At the DSH level, Ga2InP3 in Cmc2_1, no. 36 ((100)-plane biaxial strain: +1.2%) shows a calculated band gap Eg of 2.10 eV.
At the r2SCAN level, Pb3SnSeS3 in Cm (remark: doubtful: the cells may differ in a second way, such as a distortion that only some of them made, so their differences needn't come from the stated change) shows an effective mass of electrons of 0.17 m0.
According to HSE06, PbSnSi2O8 in Cmm2, no. 35 has a lowest q = 0 optical phonon frequency ν_opt (minus sign if imaginary) of 113.1 1/cm.
According to PET-OMat-S+D3(BJ) (machine-learned potential), Ga3PAs2 in I-4m2, no. 119 has a volume per atom of 22.0 Å³ per atom.
At the HISS level, PtCd3 in Pmmm shows a density of states within about 0.2 eV of the Fermi energy of 0.243 states/eV per atom and an average band velocity magnitude at EF of 13.10 10⁵ m/s.
According to HSE06, Cu2Sc2S2TeSe in Cm, no. 8 has a calculated density of 4.789 g/cm^3, a mean nearest-neighbour distance of 2.441 Å, a length of lattice vector a of 14.29 Å, a b of 3.831 Å, a lattice parameter c of 6.749 Å and a cell angle beta (conventional cell) of 113.7 °.
At the HSE06+D3(BJ) level, ReNbSSe3 in P3m1, no. 156 (remark: doubtful: the cells may be in different spin or electronic states, so their differences needn't come from the stated change) shows a density of states within about 0.2 eV of the Fermi energy of 0.380 states/eV per atom.
According to BEEF-vdW, SnFeAg2S4 in Fmm2, no. 42 has a net magnetization of 0.00 μB per atom.
According to r2SCAN+rVV10, HfSi in Cmcm, no. 63 (remark: doubtful) has an average band velocity magnitude at EF of 5.425 10⁵ m/s.
According to HISS, L12 InPt3 in Pm-3m, no. 221 (remark: without LO-TO splitting) has an ω_max(Γ) of 191 1/cm.
According to MACE-MPA-0 (machine-learned potential), RhLiNa2Cl6 in R3, no. 146 (+1.6% uniaxial strain parallel to [0001]) has a volume per atom of 25.2 Å³ per atom.
According to PET-OMAD-S (machine-learned potential), CaHgBr2 in R-3m has a volume per atom of 39.6 Å³ per atom.
According to HSE06, Ca2PF in Pmmn (+2% biaxial strain in the (001) plane) has a length of lattice vector a of 3.966 Å, a b of 4.364 Å, a lattice parameter c of 10.10 Å, a calculated density of 2.472 g/cm^3, a mean nearest-neighbour distance of 2.619 Å and a shortest F–X distance (X in the first shell) of 2.332 Å.
According to LDA, Cd4TeSe3 in P-43m, no. 215 has a volume per atom of 28.3 Å³ per atom.
According to PET-MAD-S 1.6 (machine-learned potential), NaBeAs in P-6m2 has a lowest q = 0 optical phonon frequency ν_opt (minus sign if imaginary) of 128.9 1/cm.
At the r2SCAN+rVV10 level, PbGeS2 in Amm2, no. 38 shows a calculated density of 6.327 g/cm^3, a mean nearest-neighbour distance of 2.559 Å, a length of lattice vector a of 4.052 Å, a b of 3.983 Å, a lattice parameter c of 11.19 Å and an average distance from the Ge site to its first coordination shell of 2.288 Å.